Relaxed structures from a DFT study of C on O's site next to C on O's site in HfZrO4 (Pc)

They can include metastable forms and reference structures, such as a clean host or a free molecule. Learned potentials proposed many of the starting structures, and made any amorphous part.

A periodic cell (C2Hf24O94Zr24, charge -2), relaxed in DD-r2SCAN (20.5% exact exchange):
144
Lattice="-5.2573 -10.0683 5.0593 -5.2122 5.0342 -10.1186 5.2723 -5.0342 -10.1186" pbc="T T T"
Zr -0.108 -1.19 -17.711
O -1.369 0.142 -16.462
O -1.365 -4.846 -16.43
O -0.673 -2.179 -15.875
Hf -2.414 -6.213 -15.162
Hf 0.191 -3.863 -15.172
Hf -2.436 -1.142 -15.148
O -3.794 -5.215 -13.89
O -1.187 -4.824 -13.899
O -3.794 -0.154 -13.924
O -1.161 0.232 -13.949
O -4.508 -7.911 -13.379
O -4.514 -2.857 -13.387
O 0.711 -2.865 -13.356
O -1.897 -7.189 -13.342
O -1.909 -2.141 -13.342
Zr -2.736 -8.908 -12.658
Zr -5.364 -6.214 -12.661
Zr 2.475 -3.844 -12.655
Zr -0.148 -1.135 -12.67
Zr -2.65 1.537 -12.668
Zr -0.136 -6.198 -12.644
Zr -2.782 -3.827 -12.59
O -3.991 -10.257 -11.4
O -1.371 -9.867 -11.359
O 1.247 -5.218 -11.377
O -1.377 -4.843 -11.361
O 3.868 -4.843 -11.39
O -3.992 -0.18 -11.358
O -1.338 0.252 -11.404
O -4.025 -5.258 -11.317
O -5.996 -7.307 -10.974
O -3.302 -7.888 -10.842
O -0.669 -7.208 -10.81
O -3.328 -2.86 -10.814
O 1.936 -2.856 -10.827
O -5.927 -2.25 -10.793
O -0.686 -2.154 -10.838
O -3.291 2.17 -10.744
Hf -5.054 -8.895 -10.165
Hf -2.448 -1.143 -10.179
Hf -2.418 -11.246 -10.127
Hf 0.212 -8.908 -10.118
Hf -2.411 -6.212 -10.112
Hf 2.838 -6.202 -10.128
Hf 0.198 -3.849 -10.123
Hf -5.039 1.153 -10.115
Hf -5.158 -4.035 -9.948
O -3.801 -10.287 -8.884
O -1.162 -9.898 -8.861
O 1.461 -5.218 -8.869
O 4.076 -4.857 -8.872
O -3.805 -0.211 -8.852
O -1.194 0.193 -8.875
O -3.688 -5.202 -8.798
O -1.136 -4.85 -8.847
O -6.417 0.149 -8.84
C -6.498 -5.366 -8.742
O -4.48 -7.962 -8.38
O -1.912 -12.217 -8.294
O 0.72 -7.92 -8.302
O -1.892 -7.213 -8.314
O 3.339 -7.209 -8.325
O 0.709 -2.869 -8.32
O -7.119 -2.256 -8.302
O -1.92 -2.148 -8.34
O -4.556 2.133 -8.284
O -4.544 -2.924 -8.233
C -7.146 -6.604 -8.145
Zr -0.1 -11.282 -7.597
Zr -2.728 -8.931 -7.622
Zr 2.495 -8.898 -7.583
Zr -0.122 -6.222 -7.593
Zr -7.976 -4.046 -7.619
Zr 2.498 -3.863 -7.596
Zr -2.715 -3.817 -7.556
Zr -5.38 -1.212 -7.563
Zr -0.164 -1.185 -7.612
Zr -2.771 1.19 -7.601
Zr -5.108 -6.323 -7.419
O -3.976 -10.255 -6.348
O 1.241 -10.26 -6.306
O -1.367 -9.874 -6.327
O 1.239 -5.258 -6.332
O -9.269 -5.215 -6.323
O -1.345 -4.844 -6.299
O -4.01 -0.167 -6.318
O -1.393 0.194 -6.336
O -3.9 -5.138 -6.211
O -6.55 -4.718 -6.188
O -3.356 -7.823 -5.863
O -0.694 -12.249 -5.781
O 1.926 -7.885 -5.769
O -0.706 -7.221 -5.772
O 1.893 -2.935 -5.794
O -3.322 -2.8 -5.758
O -0.708 -2.178 -5.785
O -3.325 2.176 -5.754
O -8.555 -2.852 -5.745
O -5.905 -2.105 -5.686
O -5.877 -7.191 -5.588
Hf 0.211 -13.923 -5.067
Hf -2.423 -11.238 -5.087
Hf -5.047 -8.933 -5.054
Hf 0.197 -8.895 -5.064
Hf -7.629 -6.174 -5.111
Hf -2.446 -1.138 -5.062
Hf -2.408 -6.192 -5.033
Hf 0.194 -3.895 -5.046
Hf -5.048 -3.826 -5.015
O -3.813 -10.254 -3.84
O -1.197 -9.884 -3.827
O -9.049 -5.232 -3.821
O -3.806 -5.219 -3.753
O -1.196 -4.848 -3.767
O -3.851 -0.192 -3.798
O -1.27 0.232 -3.813
O -6.426 -4.836 -3.745
O -1.939 -12.23 -3.287
O -1.911 -7.199 -3.253
O -1.934 -2.151 -3.251
O -4.538 -7.919 -3.241
O -7.188 -7.172 -3.205
O -4.539 -2.869 -3.186
O 0.677 -2.855 -3.247
Zr -2.768 -8.879 -2.551
Zr -0.18 -1.151 -2.564
Zr -5.393 -6.218 -2.524
Zr -0.108 -6.208 -2.48
Zr -2.762 -3.864 -2.493
O -4.052 -10.237 -1.336
O -1.406 -9.877 -1.311
O -4.019 -5.229 -1.237
O -1.397 -4.885 -1.23
O -3.352 -7.906 -0.729
O -5.962 -7.193 -0.701
O -3.322 -2.862 -0.686
O -0.713 -2.196 -0.727
Hf -2.519 -11.242 -0.148
Hf -5.092 -8.901 -0.023
Hf -2.418 -6.276 0.034
O -4.004 -10.273 1.155
O -3.812 -5.236 1.275
O -4.545 -7.918 1.787
